Simulation summary

Within PBE0-D3(BJ), gaseous RuF6 is found to have a Ru-F distance (centre to ligand) of 1.808 Å, an intrinsic atomic orbital charge on the central Ru of 2.28 e and a Bader charge on the central Ru of 2.79 e. P replacing O in monoclinic Ga2O3 (in its lowest form at each charge) was studied in HSE06 (remark: not checked against measurements), where its relaxation volume (charge -1, Fermi level at the valence band top) equals 15.0 Å³, its relaxation volume (charge -1, Fermi level at the conduction band bottom) equals 7.6 Å³, its slope of the formation energy with tensile biaxial strain in the (001) plane (charge -1, Fermi level at the valence band top) equals -119 meV/% and its slope of the formation energy with tensile strain under uniaxial stress along [100] (charge -1, Fermi level at the valence band top) equals 4 meV/%. An O atom (neighbours Ga at 1.83 Å (which has 4 O), Zn at 1.95 Å (4 O), In at 2.06 Å (5 O); 2.53 Å from the defect) at an O vacancy (charge 0; the missing O was bonded to 1 In and 2 Zn; nearest metals Zn at 1.9 Å, In at 1.9 Å, Zn at 2.3 Å, Ga at 2.8 Å and Ga at 3.0 Å) in InGaZnO4 (amorphous) (1 eV broadening, energy scale calibrated to ZnO's measured peak) was studied in r2SCAN with a full core hole (remark: not checked against measurements; a learned potential made the glass), where its peak cross-section of the O K-edge absorption (1st of 4 peaks) equals 0.73 Mb, its peak cross-section of the O K-edge absorption (2nd of 4 peaks) equals 0.79 Mb, its peak cross-section of the O K-edge absorption (3rd of 4 peaks) equals 0.93 Mb and its peak cross-section of the O K-edge absorption (4th of 4 peaks) equals 0.35 Mb. Within ωB97X-D3(BJ), the reactant complex for HfCl4 + Si(OCH3)(OSiH3)3 → Hf(OSi(OSiH3)3)Cl3 + CH3Cl in the gas phase (singlet; second reactant: a molecular model of a methoxy group; surface modeled: silica) is found to have an entropy at 298 K and 1 bar relative to the separated reactants of -217.8 J/(mol K), a Hf-O distance (additional bond between the two reactants) of 2.33 Å, a Hf-O Mayer bond order (additional bond between the two reactants) of 0.28 and a total Hirshfeld charge on the first reactant's atoms of -0.28 e. an additional O atom in a-Ru50Ta50 (mean over cells, without zero-point energy) was studied in RPBE on rescaled r2SCAN geometries (remark: not checked against measurements; for H in metallic glasses such barriers are mostly above the measured ones; a learned potential made the glass), where its activation energy of permeation (per atom, from triplet O2 gas) equals -1.20 eV and its activation energy of diffusion equals 1.55 eV. Within RPBE//rev-vdW-DF2, the SiC(CH3)(NCH3)2 adsorbate on Co(0001) (remark: the same calculation in rev-vdW-DF2 missed its lab check; some starts fell apart, so it may be short-lived) is found to have a formation energy (against CH4(g), NH3(g), SiH4(g) and H2(g)) of 6.45 eV. Ta(NMe2)5 adsorbed on α-cristobalite SiO2(101) with 4.9 single silanols per nm² (coverage 0.61 per nm², intact) was studied in ωB97M-V//r2SCAN+rVV10 (remark: the same calculation in r2SCAN+rVV10 missed its lab check; at best metastable, as a reacted form is lower in r2SCAN+rVV10), where its adsorption energy (negative if bound) equals -0.95 eV. charge-compensated Lu-doped tetragonal ZrO2 (P42/nmc) with Lu on 6.25% of cation sites and vacancies on 1.56% of O sites (clamped to the polar phase's (111) plane at 0% biaxial strain, in its own lowest orientation, one quasi-random Zr30Lu2O63 cell) was studied in PBEsol (remark: the same calculation in r2SCAN+rVV10 missed its lab check), where its mean static permittivity (at fixed strain) equals 43.3, its static permittivity normal to the film (at fixed strain, with its fourfold axis at about 55° to the film's normal) equals 41.5, its lowest principal static permittivity (at fixed strain) equals 21.7, its middle principal static permittivity (at fixed strain) equals 53.9 and its highest principal static permittivity (at fixed strain) equals 54.4. Within r2SCAN+rVV10//rev-vdW-DF2, the reaction Al(Cp)* → Al* + (Cp)* on Al/Sc-terminated Al3Sc(111) (remark: the same calculation in rev-vdW-DF2 missed its lab check) is found to have an activation barrier from the adsorbed reactant of 0.46 eV and an energy of the transition state relative to the gas-phase reactant of -1.65 eV. the gas-phase dissociative ionization e⁻ + SiF2(SMe) → SiF2⁺ + SMe + 2 e⁻ was studied in CCSD(T)//ωB97X-D3(BJ) (remark: not checked against measurements), where its thermochemical threshold energy at 0 K equals 12.36 eV. A surface O atom (bonded to H and 2 Al, and to Al of the adsorbate; donating 2 H bonds to O; 0.1 Å above the adsorbate-free surface's top heavy atom) beside intact adsorbed AlMe2Cl on surface-hydroxylated (0001) α-Al2O3 (areal density of bridging OH = 15.3 nm⁻²) (coverage 0.73 per nm²) was studied in r2SCAN on r2SCAN+rVV10 geometries, where its Bader charge of O (ground state) equals -1.56 e and its Bader charge of O (with the core hole, counting its charge) equals -0.96 e. free-standing 2H-MoS2 monolayer with Pt at the Mo site was studied in HSE06 (remark: such sites, shapes and spins missed their lab check), where its net spin moment (charge +2) equals 0.0 μB, its distance from the Pt atom to its nearest neighbour, S (charge +2) equals 2.32 Å, its Bader charge of the Pt atom (charge +2) equals 0.17 e, its net spin moment (charge +1) equals 1 μB, its distance from the Pt atom to its nearest neighbour, S (charge +1) equals 2.31 Å and its Bader charge of the Pt atom (charge +1) equals 0.19 e. initially pristine wurtzite ZnO(10-10) with HCl adsorbed at 4.5 nm⁻² (1.34 nm² cell) was studied in r2SCAN+rVV10 (remark: from a provisional projection), where its mean Cl-Zn ICOHP (added Cl bonded to 2 Zn) equals -1.60 eV and its mean Cl-Zn bond order ICOBI (added Cl bonded to 2 Zn) equals 0.25. Within r2SCAN, wurtzite GaN co-doped with Sr (12.5% of cation sites) and Ti (12.5% of cation sites) (stress-free, one quasi-random Ga36Sr6Ti6N48 cell, single domain) (remark: not checked against measurements) is found to have a piezoelectric constant e33 of 0.81 C/m², a piezoelectric constant e31 of -0.25 C/m², a piezoelectric constant e15 of -0.26 C/m² and a piezoelectric constant e31,f of a clamped film of -0.54 C/m². the gas-phase dissociative ionization e⁻ + SnMe3(acac) → SnMe3 + acac⁺ (rearranged) + 2 e⁻ (acac: acetylacetonato) was studied in ωB97M-V//ωB97X-D3(BJ) (remark: not checked against measurements), where its thermochemical threshold energy at 0 K equals 11.56 eV. Within harmonic transition-state theory on r2SCAN+rVV10//rev-vdW-DF2, the elementary step CH2CH* + * → C2H2* + H* on Ru(10-11) (remark: the same calculation in rev-vdW-DF2 missed its lab check on barriers) is found to have a log10 of the forward rate constant in s⁻¹ (200 °C) of 12.9, a log10 of the forward rate constant in s⁻¹ (300 °C) of 12.9, a log10 of the forward rate constant in s⁻¹ (400 °C) of 12.9 and a log10 of the backward rate constant in s⁻¹ (300 °C, per site at unit coverages) of 5.3. Within LC-ωPBE-D3(BJ)/SMD//B3LYP-D4, the reaction in which HCl cleaves the Nb–N bond of NbO(OH)2-NHNbO(OH)2, a model fragment of an oxidised niobium nitride surface, in an aqueous medium (3 further explicit waters, etchant at 1 mol/L, its parts already together, a path on which the metal first binds the new group) (remark: this method missed its lab check; rough, as its top isn't a saddle; the metal has fewer neighbors than in many solids, so may react far more easily than its film; the metal may hold too few waters; ωB97M-V's barriers on metals are below measured ones; forms with a further bridge, which can be much lower, were left out) is found to have a Gibbs energy barrier at 25 °C (largest rise from the reactants or any minimum reached first) of 33.7 kJ/mol and a log10 of the Eyring rate per bond in s⁻¹ (25 °C, 1 mol/L of preassociated etchant) of 6.9. the gas-phase reaction SnH3(OtBu) → SnH3 + OtBu was studied in a collision-limit estimate on CCSD(T)//PBE0-D3(BJ) (remark: not checked against measurements), where its log10 of an upper bound on the high-pressure rate constant in s⁻¹ (200 °C) equals -18.6, its log10 of an upper bound on the high-pressure rate constant in s⁻¹ (300 °C) equals -12.1 and its log10 of an upper bound on the high-pressure rate constant in s⁻¹ (400 °C) equals -7.6. trimethyl(pyrrolidino)silane adsorbed on Si(100)-(2×1), with one OH and one H on each dimer, and every OH on the same side of the row (coverage 0.85 per nm², intact) was studied in RPBE-D3//r2SCAN+rVV10 (remark: not checked against measurements), where its adsorption energy (negative if bound) equals -0.82 eV. layered hexagonal ZnO doped with 25 cat% Mg, held flat (stress-free, one quasi-random Zn36Mg12O48 cell) was studied in HSE06 on r2SCAN+rVV10 geometries (remark: not checked against measurements), where its highest filled level relative to the wurtzite phase's (aligned at the anions) equals 0.20 eV and its lowest empty level relative to the wurtzite phase's (aligned at the anions) equals 0.10 eV. A Ga atom (bonded to 4 O; 3.84 Å from the defect) at interstitial H (charge -1; as H on metal; nearest metals Zn at 1.6 Å, In at 1.9 Å, Ga at 2.8 Å, In at 2.9 Å and In at 2.9 Å) in amorphous 1:2:1 indium-gallium-zinc oxide was studied in r2SCAN (remark: not checked against measurements; a learned potential made the glass; usually not the lowest form at this charge; without the cell's charged background, about 0.2 eV higher per unit of positive charge; with the core hole its sign may differ), where its initial-state Ga 1s binding-energy shift (relative to its element's mean in the defect-free film) equals -0.27 eV and its initial-state Ga 1s binding-energy shift (relative to the same atom without the defect) equals 0.00 eV. An inhibitor layer of benzenethiol (bound by PhSH → C6H5S* + ½ H2) on clean TiN(100) surface (1.78 nm² cell, 0.6 molecules per nm²) was studied in r2SCAN+rVV10, where its work function equals 3.15 eV. Within r2SCAN + Boltzmann transport with a constant mean free path, ZrPtGa (space group P-62c) (r2SCAN structure) (remark: this method missed its lab check; so anisotropic that a polycrystal's value can lie far from the mean) is found to have an apparent carrier density from the size of the mean Hall coefficient at 295 K of 0.655 ×10²² cm⁻³ and a Hall mobility at 295 K per nm of mean free path of 2.47 cm²/(V s). the reaction 2 NH* → NH2* + N* on N-terminated ε-TaN(10-11) was studied in rev-vdW-DF2 (remark: this method missed its lab check; a much lower path may exist), where its activation barrier from the separately adsorbed reactants equals 2.03 eV.